reaction MoOF4(g) + 7/4 chd(g) → Mo(s) + 5/3 C6H6(g) + 1/2 CO2(g) + 4 HF(g), chd: 1,3-cyclohexadiene / RPBE//rev-vdW-DF2 (remark: this method missed its lab check, putting depositions too far uphill) / reaction energy (electronic): 1.23 eV / Gibbs free energy change at 200 °C for gaseous reactants and products each at 1 bar: -1.02 eV / Gibbs free energy change at 300 °C for gaseous reactants and products each at 1 bar: -1.46 eV / Gibbs free energy change at 400 °C for gaseous reactants and products each at 1 bar: -1.90 eV